Computed values

Nb2MoSn (P4_2/mmc) by DFT-r2SCAN -> SC transition temperature (mu star = 0.10) 5.0 K, SC transition temperature (mu star = 0.16) 2.2 K
Hf2PdSb3 (P-4m2) by DFT-r2SCAN -> SC transition temperature (mu star = 0.10) 2.5 K, SC transition temperature (mu star = 0.16) 1.0 K
PdSb2 (Pa-3) by DFT-r2SCAN -> SC transition temperature (mu star = 0.10) 0.00 K, SC transition temperature (mu star = 0.16) 0.00 K
TiAl3 (P63/mmc) by DFT-r2SCAN -> SC transition temperature (mu star = 0.10) 1.5 K, SC transition temperature (mu star = 0.16) 0.26 K
La3SnTe2 (Immm) by DFT-r2SCAN -> SC transition temperature (mu star = 0.10) 0.00 K, SC transition temperature (mu star = 0.16) 0.00 K
LaRu2Si2 (I4/mmm) by DFT-r2SCAN -> SC transition temperature (mu star = 0.10) 0.00 K, SC transition temperature (mu star = 0.16) 0.00 K
Ta2Te (P4/nmm) by DFT-r2SCAN -> SC transition temperature (mu star = 0.10) 13 K, SC transition temperature (mu star = 0.16) 9.8 K
SrSn (Cmcm) by PBEsol + SOC -> SC transition temperature (mu star = 0.10) 0.00 K, SC transition temperature (mu star = 0.16) 0.00 K
Pt5ZnP (P4/mmm) by PBEsol + SOC -> SC transition temperature (mu star = 0.10) 0.00 K, SC transition temperature (mu star = 0.16) 0.00 K
Ti6Sn2As (P-62m) by DFT-r2SCAN -> SC transition temperature (mu star = 0.10) 0.00 K, SC transition temperature (mu star = 0.16) 0.00 K
alpha-Ce by DFT-r2SCAN -> SC transition temperature (mu star = 0.10) 0.00 K, SC transition temperature (mu star = 0.16) 0.00 K
LiLaGe2 (Pnma) by DFT-r2SCAN -> SC transition temperature (mu star = 0.10) 0.00 K, SC transition temperature (mu star = 0.16) 0.00 K
Ba3BiO (Pm-3m) by DFT-r2SCAN -> SC transition temperature (mu star = 0.10) 0.44 K, SC transition temperature (mu star = 0.16) 0.00 K
A15 Zr3Au by DFT-r2SCAN -> SC transition temperature (mu star = 0.10) 4.6 K, SC transition temperature (mu star = 0.16) 2.2 K
Nb10Ge7 (P-31m) by DFT-r2SCAN -> SC transition temperature (mu star = 0.10) 2.9 K, SC transition temperature (mu star = 0.16) 0.99 K
Nb7B4C4 (Immm) by DFT-r2SCAN -> SC transition temperature (mu star = 0.10) 1.2 K, SC transition temperature (mu star = 0.16) 0.18 K
Pd5HgAs (P4/mmm) by DFT-r2SCAN -> SC transition temperature (mu star = 0.10) 0.00 K, SC transition temperature (mu star = 0.16) 0.00 K
Sc3Zr3IrTe2 (P-62m) by PBEsol + SOC -> SC transition temperature (mu star = 0.10) 1.1 K, SC transition temperature (mu star = 0.16) 0.29 K
Zr4Zn2O (C2/m) by DFT-r2SCAN -> SC transition temperature (mu star = 0.10) 8.0 K, SC transition temperature (mu star = 0.16) 4.8 K
Pd2Ga3 (P-3m1) by DFT-r2SCAN -> SC transition temperature (mu star = 0.10) 0.86 K, SC transition temperature (mu star = 0.16) 0.17 K
hexagonal NiSb by DFT-r2SCAN -> SC transition temperature (mu star = 0.10) 0.00 K, SC transition temperature (mu star = 0.16) 0.00 K
Li2MgIn (Fm-3m) by DFT-r2SCAN -> SC transition temperature (mu star = 0.10) 0.43 K, SC transition temperature (mu star = 0.16) 0.00 K
Heusler ScPd2Al (Fm-3m) by DFT-r2SCAN -> SC transition temperature (mu star = 0.10) 1.3 K, SC transition temperature (mu star = 0.16) 0.43 K
La2Rh2Au (Cmmm) by DFT-r2SCAN -> SC transition temperature (mu star = 0.10) 2.2 K, SC transition temperature (mu star = 0.16) 1.1 K